Computed values

| Formula | System | Functional | Remark | Result |
|---|---|---|---|---|
| interstitial O in a stack of amorphous HfO2 sandwiched between Ti3AlC(001) electrodes | distance to the outermost electrode plane 1.2 Å, interface 1, sheet density 7.2×10¹³ cm⁻² | LAK | one site in one model; far spins add noise; not checked against measurements | defect formation energy for electrons exchanged with the electrode Fermi level, with respect to O2 molecules -4.71 eV |
| interstitial O in a stack of orthorhombic Hf0.5Zr0.5O2 between W(001) electrodes with 6.0 more O per nm² | 1.9 Å from the electrode's outer plane at interface 1, 7.5×10¹³ per cm² | HSE06 | one site in one model; the defect moves or rebonds away from this site; not checked against measurements | defect formation energy for electrons exchanged with the electrode Fermi level, with respect to O2 molecules -3.87 eV |
| oxygen vacancy in an O-rich Mo(110)/m-HfO2(010)/Mo(110) stack (5.6 additional O per nm²) | interface 2, m-HfO2 side, 9.5 Å from the electrode's surface plane, site bonded to 4 Hf, 9.4×10¹³ /cm² | LAK | one site in one model; not checked against measurements | defect formation energy for electrons exchanged with the electrode Fermi level, with respect to O2 molecules 6.70 eV; oxygen scavenging energy of this site, with the O ending as an interstitial in the electrode interior (negative = favorable) 6.04 eV; ΔE for O transfer from this site to the nearest interface (negative = exothermic) 2.90 eV |
| Y replacing Al in amorphous Al2O3 between molybdenum (110) electrodes | z = 2.7 Å from the electrode's outer plane, interface 1, 4 O coordination, 8.9×10¹³ cm⁻² | HSE06 | one site in one model; includes a wider rearrangement of the stack; a hybrid's energy for a metal is a doubtful reference; not checked against measurements | formation energy at the electrode's Fermi level (against hcp Y and fcc Al) -1.27 eV |
| Cl-for-O substitution in the TiN(001)/a-HfO2/TiN(001) stack (excess O: 5.2 nm⁻²) | 2.3 Å from the outermost electrode layer at interface 1, site with 1 Hf + 1 Ti nearest neighbours, areal density 8.6×10¹³ cm⁻² | r2SCAN | one site in one model; not checked against measurements | formation energy with E_F at the electrode Fermi level, relative to Cl2 and O2 molecules 1.20 eV |
| H_O substitutional defect in the TiN(001)/m-ZrO2(010)/TiN(001) heterostructure with 5.5 O/nm² in excess | 2.0 Å from the outermost electrode layer at interface 1, site with 1 Ti + 2 Zr nearest neighbours, areal density 9.2×10¹³ cm⁻² | r2SCAN | one site in one model; the defect moves or rebonds away from this site; includes another atom's leaving its site; includes a wider rearrangement of the stack; not checked against measurements | formation energy with E_F at the electrode Fermi level, relative to H2 and O2 molecules 1.75 eV |
| F_i in the W(110)-electrode/amorphous Al2O3/W(110)-electrode stack with 6.2 nm⁻² of excess O | distance to the outermost electrode plane 1.8 Å, interface 1, sheet density 8.8×10¹³ cm⁻² | r2SCAN | one site in one model; not checked against measurements | defect formation energy for electrons exchanged with the electrode Fermi level, with respect to F2 molecules -4.26 eV |
| O interstitial in a stack of monoclinic HfO2(010) between two Pt(111) electrodes | distance to the outermost electrode plane 1.9 Å, interface 2, sheet density 9.4×10¹³ cm⁻² | HSE06 | one site in one model; run without spin; not checked against measurements | defect formation energy for electrons exchanged with the electrode Fermi level, with respect to O2 molecules -2.40 eV |
| H_i in the Mo(110)-electrode/amorphous SiO2/Mo(110)-electrode stack with 1.8 nm⁻² of excess O | 4.9 Å from the electrode's outer plane at interface 1, in the amorphous SiO2, 8.9×10¹³ per cm² | LAK | one site in one model; includes a wider rearrangement of the stack; only one void was searched; not checked against measurements | defect formation energy for electrons exchanged with the electrode Fermi level, with respect to H2 molecules -1.63 eV |
| interstitial O in a stack of amorphous HfO2 sandwiched between TaN(001) electrodes | distance to the outermost electrode plane 2.1 Å, interface 1, sheet density 8.0×10¹³ cm⁻² | r2SCAN | one site in one model; not checked against measurements | defect formation energy for electrons exchanged with the electrode Fermi level, with respect to O2 molecules -5.30 eV |
| platinum-electrode stack, Pt(111)/a-Al2O3/Pt(111), with one oxygen vacancy | 2.3 Å from the outermost electrode layer at interface 1, site with 2 Al + 1 Pt nearest neighbours, areal density 9.9×10¹³ cm⁻² | PBEsol | one site in one model; only metastable here; not checked against measurements | defect formation energy for electrons exchanged with the electrode Fermi level, with respect to O2 molecules 3.68 eV; oxygen scavenging energy of this site, with the O ending as an interstitial in the electrode interior (negative = favorable) 4.75 eV; ΔE for O transfer from this site to the nearest interface (negative = exothermic) 2.71 eV |
| H interstitial in a stack of monoclinic HfO2(010) between two W(110) electrodes | in the electrode, 3.8 Å from interface 1, 9.4×10¹³ cm⁻² | LAK | one site in one model; not checked against measurements | defect formation energy for electrons exchanged with the electrode Fermi level, with respect to H2 molecules 0.97 eV |